{"formula": "InSb (F-43m) with Se replacing 1.56% of the Sb atoms (2.3×10²⁰ cm⁻³)", "case": "without spin-orbit coupling, r2SCAN+rVV10 cell size and shape kept as before doping, periodically spaced neutral dopants", "xc": "DFT-r2SCAN", "remark": "not checked against measurements", "E_F − E_C (rigid-band approximation, undoped host at the same electron concentration) [eV]": 0.842, "electronic density of states at E_F from the undoped band structure, rigidly filled with the same number of conduction electrons [per eV per cm³]": 1.9e+21}
{"formula": "wurtzite CdSe (P63mc) with Cl on 6.25% of the Se sites (1.1×10²¹ cm⁻³)", "case": "periodic array of neutral dopants, at the undoped r2SCAN+rVV10 lattice, no spin-orbit coupling", "xc": "HSE06 on r2SCAN geometries", "remark": "not checked against measurements", "E_F − E_C (rigid-band approximation, undoped host at the same electron concentration) [eV]": 1.535, "electronic density of states at E_F from the undoped band structure, rigidly filled with the same number of conduction electrons [per eV per cm³]": 2e+21}